Calculated properties

formula	system	method	remark	result
OH-terminated α-cristobalite SiO2(101) with 4.9 single Si-OH groups per nm²	band of the O-H stretch of weakly hydrogen-bonded OH bonded to Hf and Si (one mode per cell) at the reacting site after the step O-HfBr3* + NH3 → O-HfBr2(NH2)* + HBr (earlier: HfBr4 binds at O-H and loses Br as HBr), 1.6 nm² cell	rev-vdW-DF2	the product may have lower forms	mean length of the bonds involved in the stretch 0.981 Å
hydroxylated (0001) surface of α-Al2O3 at a bridging OH coverage of 15.3 nm⁻²	band of the antisymmetric Al-O stretch of OH bonded to three Al (mixed with the skeletal bend at Al bonded to six O; one mode per cell) at the reacting site after the step O-SiMe3* + AlMe3 → O-AlMe2* + SiMe4 (earlier: SiMe3(NMe2) binds at O-H and loses NMe2 as HNMe2), 1.4 nm² cell	r²SCAN+rVV10	the product may have lower forms	mean length of the bonds involved in the stretch 1.886 Å; Cartesian interatomic force constant along the bond 5.9 eV/Å²
β-Si3N4(0001) covered with NH2 (6.0 nm⁻²) and NH (6.0 nm⁻²)	band of the Si-N stretch of NH2 bonded to Si (mixed with the motion of the slab's own bonds; one mode per cell) at the reacting site after the step N-HfCl2(NH2)* + NH3 → N-HfCl(NH2)2* + HCl (earlier: HfCl4 binds at N-H and loses Cl as HCl, then NH3 replaces the grafted group's Cl with NH2, releasing HCl), 1.5 nm² cell	r²SCAN+rVV10	the product may have lower forms	mean length of the bonds involved in the stretch 1.734 Å; Cartesian interatomic force constant along the bond 18.8 eV/Å²
a-InGaZnO4 surface at a coverage of 6.9 OH/nm²	band of the Zr-Cl stretch of Cl bonded to Zr (one mode per cell) at the reacting site after the step O-ZrCl3* + H2O → O-ZrCl2(OH)* + HCl (earlier: ZrCl4 binds at O-H and loses Cl as HCl), 1.2 nm² cell	r²SCAN+rVV10	one small patch, and a learned potential made the glass; other bonds also changed, which the equation doesn't show; the product may have lower forms	mean length of the bonds involved in the stretch 2.363 Å; Cartesian interatomic force constant along the bond 13.4 eV/Å²
Si(100)-(2×1), with one NH2 and one H on each dimer, and every NH2 on the same side of the row	band of the symmetric C-H stretch of CH3 bonded to N (3 modes per cell) at the reacting site after the step N-H* + Hf(NEtMe)4 → N-Hf(NEtMe)3* + HNEtMe, 1.2 nm² cell	r²SCAN+rVV10	the product may have lower forms	mean length of the bonds involved in the stretch 1.102 Å; Cartesian interatomic force constant along the bond 27.0 eV/Å²
hydroxylated m-HfO2(001) with 7.6 bridging OH/nm²	band of the O-H stretch of hydrogen-bonded OH bonded to two Hf (the higher in wavenumber of 2 such; one mode per cell) at the reacting site after the step O-H* + O-HfCl3* → (O)2HfCl2* + HCl (earlier: HfCl4 binds at O-H and loses Cl as HCl; one surface proton had also moved), 1.1 nm² cell	DFT-PBEsol	the product may have lower forms	mean length of the bonds involved in the stretch 1.009 Å
clean Ru(0001)	band of the W-Cl stretch of Cl bonded to W (one mode per cell) at the reacting site after the step WCl5 → WCl4* + Cl*, 1.0 nm² cell	DFT-PBEsol	other bonds also changed, which the equation doesn't show; the product may have lower forms	mean length of the bonds involved in the stretch 2.311 Å
Si0.5Ge0.5(100)-(2×1):H (one H bonded to each dimer atom)	band of the antisymmetric N-C stretch of CH3 bonded to N (3 modes per cell) at the reacting site after the step Si-H* + Hf(NMe2)4 → Si-Hf(NMe2)3* + HNMe2, 1.2 nm² cell	DFT-PBEsol	one random arrangement of the alloy; the product may have lower forms	mean length of the bonds involved in the stretch 1.443 Å
hydroxylated m-ZrO2(-111) with 4.5 bridging OH/nm²	band of the O-H stretch of weakly hydrogen-bonded OH bonded to Zr (one mode per cell) at the reacting site after the step O-HfCl3* + H2O → O-HfCl2(OH)* + HCl (earlier: HfCl4 binds at O-H and loses Cl as HCl), 1.3 nm² cell	r²SCAN+rVV10	the product may have lower forms	mean length of the bonds involved in the stretch 0.964 Å; Cartesian interatomic force constant along the bond 48.3 eV/Å²; d(H···O) 2.29 Å
clean Ir(111)	band of the C-C stretch of CH bonded to two C and Pt (mixed with the bend of CH bonded to two C and Pt; the 3rd highest in wavenumber of 3 such; one mode per cell) at the reacting site after the step Pt(MeCp)Me3 → C9H15Pt* + H* (Pt(MeCp)Me3 dissociates at a C-H bond of the ring's methyl), 1.0 nm² cell	r²SCAN+rVV10	the product may have lower forms	mean length of the bonds involved in the stretch 1.467 Å; Cartesian interatomic force constant along the bond 21.5 eV/Å²; contrib. of named motion to band 28 %
AlN(10-10) slab with a single H adsorbed on every top-layer N and a single NH2 on every top-layer Al	band of the antisymmetric Hf-N stretch of NH2 bonded to Hf (mixed with the torsion of NH2 bonded to Al; wag of NH2 bonded to Al; one mode per cell) at the reacting site after the step N-H* + N-Hf(NH2)3* → (N)2Hf(NH2)2* + NH3 (earlier: HfCl4 binds at N-H and loses Cl as HCl, then NH3 replaces the grafted group's Cl with NH2, releasing HCl (three times)), 0.9 nm² cell	rev-vdW-DF2	the product may have lower forms	mean length of the bonds involved in the stretch 2.076 Å
GaAs(110) slab with a single H adsorbed on every top-layer As and a single OH on every top-layer Ga	band of the antisymmetric Mo-O stretch of O bonded to Mo (one mode per cell) at the reacting site after the step O-H* + MoO2Cl2 → O-MoO2Cl* + HCl, 1.4 nm² cell	r²SCAN+rVV10	the product may have lower forms	mean length of the bonds involved in the stretch 1.704 Å; Cartesian interatomic force constant along the bond 45.5 eV/Å²
GaN(10-10) slab with a single H adsorbed on every top-layer N and a single NH2 on every top-layer Ga	band of the Ga-N stretch of NH2 bonded to Ga (2 modes per cell) at the reacting site before the step N-H* + SiMe3(NMe2) → N-SiMe3* + HNMe2, 1.0 nm² cell	r²SCAN+rVV10	-	mean length of the bonds involved in the stretch 1.892 Å; Cartesian interatomic force constant along the bond 13.5 eV/Å²
clean Mo(110)	band of the symmetric Si-F stretch of F bonded to Mo and Si (one mode per cell) at the reacting site before the step F* + SiF3* → SiF4 (earlier: SiF4 dissociates at its bond to F), 1.1 nm² cell	DFT-PBEsol	-	mean length of the bonds involved in the stretch 1.686 Å